Calculated properties

HSE06 run on interstitial O near the interface of amorphous SiO2 on amorphous InGaZnO4, 2.9 Å into the amorphous InGaZnO4 from interface 2, bonded to 2 O + 1 Zn at charge +2, bonded to 1 In + 1 Si + 2 Zn at charge -2, Fermi level at the VBM of amorphous InGaZnO4, against O2 molecules (remark: one site in one model; not checked against measurements) finished: formation energy for a defect charge of +2 = -1.04 eV, formation energy for a defect charge of 0 = 0.85 eV
optB88-vdW//rev-vdW-DF2 run on OH(ad) on an Ir(111) slab preloaded with 1.9 C5H4Et groups per nm², 1.61 nm² cell (remark: the same calculation in rev-vdW-DF2 missed its lab check on clean surfaces) finished: E_form using H2O gas and H2 gas as references = 0.08 eV
a mean-field microkinetic model on optB88-vdW//rev-vdW-DF2 (worse than guessing on published processes) run on thermally activated ALD of ruthenium on Ru(0001) using Ru(C5H5)(CO)2(CH3)/CH3CH2I/H2 cycles, doses: 10 Pa for 2 s then 100 Pa for 10 s then 100 Pa for 10 s, with 5 s purges (remark: this model missed its lab check; the model has no sink for the precursor's carbon, so any that stays limits growth; no growth of Ru, with solid C favoured; that may be false, as this functional puts deposition too far uphill; not yet steady) finished: net growth per cycle (GPC) of Ru at 100 °C = 0.00 atoms/nm²
transition-state theory on r2SCAN+rVV10 run on a single Cl adatom on Ag(111) (remark: this method missed its lab check on barriers; only a scale, as the barrier is under 3 kT) finished: rate constant k_hop(25 °C) per path, easiest direction = 9.8e+10 s⁻¹, rate constant k_hop(100 °C) per path, easiest direction = 1.8e+11 s⁻¹, rate constant k_hop(250 °C) per path, easiest direction = 3.5e+11 s⁻¹, rate constant k_hop(400 °C) per path, easiest direction = 5.1e+11 s⁻¹
ωB97X-D3(BJ) run on the transition state of the gas-phase oxidative addition NbCp(CO)3 + NH3 → NbH(NH2)Cp(CO)3, singlet path finished: breaking N–H bond length = 1.62 angstrom, Mayer bond order (MBO) of the N–H bond being broken = 0.27, length of the developing niobium–nitrogen bond = 2.21 angstrom, Mayer bond order (MBO) of the Nb–N bond being formed = 0.72, length of the developing niobium–hydrogen bond = 1.81 angstrom, Mayer bond order (MBO) of the Nb–H bond being formed = 0.53
r2SCAN run on polar orthorhombic (Pca21) HfO2 with Nd on 6.25% of the cation sites and compensating vacancies on 1.56% of the O sites, (111) film at -2% biaxial strain, one quasi-random Hf30Nd2O63 cell, single domain, axis 1 the long one and 3 along the polarization as counted from fluorite (remark: not checked against measurements) finished: piezoelectric stress constant e33 = -1.33 C m⁻², piezoelectric stress constant e31 = -1.26 C m⁻², piezoelectric stress constant e32 = -1.47 C m⁻², piezoelectric stress constant e15 = -0.09 C m⁻², piezoelectric stress constant e24 = 0.65 C m⁻²
PBEsol on rescaled r2SCAN geometries run on Rh in Fm-3m, point defect Cl_i, under 1 bar each of HCl and H2, if no compound forms (remark: not checked against measurements; the small cell strains the interstitial, raising its energy) finished: log₁₀ ceq (dissolved Cl atoms per host atom, T = 100 °C) = -90.3, log₁₀ ceq (dissolved Cl atoms per host atom, T = 400 °C) = -52.5, log₁₀ ceq (dissolved Cl atoms per host atom, T = 800 °C) = -34.9
r2SCAN run on α-quartz SiO2, nearest-neighbor S_O–Vac_O pair, net spin 1 μB at charge +1 and 0 μB at charge 0, in a metastable form at charge +1 (remark: one charge is never the lowest (negative U); such values missed their lab check) finished: emission FWHM at 0 K for electron capture in charge state +1 = 0.62 eV
r2SCAN+rVV10 run on porous organosilicate glass (SiCOH) with two methyl groups to three Si (modelled as Si27C18O45H54), reaction Si-O + NH3 → Si-NH2 + H-O of one molecule with one Si-O bond, at one 1.63 Å bond picked as typical, with the attacked Si bonded to 4 O, and the leaving O to 2 Si at an angle of 137° to the bond (remark: this method missed its lab check on reaction energies; the glass is a bond-switching model) finished: reaction free energy (25 °C, 1 bar of each gas) = 0.96 eV, reaction free energy (400 °C, 1 bar of each gas) = 1.58 eV, reaction free energy (900 °C, 1 bar of each gas) = 2.36 eV
r2SCAN run on amorphous oxide of indium, gallium and zinc, metal atomic ratio 3:1:1 (remark: a learned potential made the glass; not checked against measurements) finished: mean electron effective mass, me* = 0.213 m_e
r2SCAN+rVV10 on rescaled rev-vdW-DF2 geometries run on one O atom filling a single Ta vacancy 1.2 Å beneath the Si-terminated (10-12) facet of TaSi2, O relaxes off the site (remark: the same calculation in rev-vdW-DF2 missed its lab check on pure metals; metastable, as the impurity lies lower away from the site) finished: O-for-Ta substitutional energy with μ(O) = E(H2O, gas) − E(H2, gas) and μ(Ta) = E(solid Ta) per atom = 1.76 eV, energy of segregation from the corresponding site 4.2 Å deep to this site (negative if favorable) = -2.45 eV
RPBE//rev-vdW-DF2 run on adsorbed H2 on Mo(110) with preadsorbed C6H6 at 2.3 per nm², 1.75 nm² cell (remark: the same calculation in rev-vdW-DF2 missed its lab check on clean surfaces) finished: ΔE_ads (negative for stable adsorption) = -0.15 eV
transition-state theory on PBE0-D3(BJ) run on gas-phase reaction Mg(OEt)2 → MgH(OEt) + MeCHO (remark: not checked against measurements; the saddle lies below the separated products) finished: log10[k∞(200 °C)/s⁻¹] = -1.2, log10[k∞(300 °C)/s⁻¹] = 1.4, log10[k∞(400 °C)/s⁻¹] = 3.3
PBE0-D3(BJ)//ωB97X-D3(BJ) run on gas-phase dissociative ionization e⁻ + As(NMe2)2 → As(NMe2) + NMe2⁺ + 2 e⁻ (remark: not checked against measurements; a ground state's spin is unsure; the ion is taken intact, though it has a lower isomer) finished: reaction threshold energy from thermochemistry at 0 K = 10.95 eV
HSE06 run on InGaZnO4 in P2/m, nearest-neighbor Zn_Ga–Zn_Ga pair, Ga and Zn ordered in rows, charge -1, spin 1/2, about Cs symmetry, nucleus: O with 1 Zn at 1.98 Å and 3 In at 2.17 Å, 2.87 Å from the atom with the most spin finished: ¹⁷O A-tensor eigenvalue of smallest magnitude = 0.47 MHz, ¹⁷O A-tensor eigenvalue of intermediate magnitude = 0.55 MHz, largest-magnitude principal value of the ¹⁷O hyperfine tensor = -17.2 MHz, A_iso^core(¹⁷O) = 4.88 MHz
r2SCAN run on (11-27) twin in WC-type TaN (remark: not checked against measurements) finished: grain boundary energy per unit area = 2.825 J m⁻², GB excess volume per unit area = 0.38 angstrom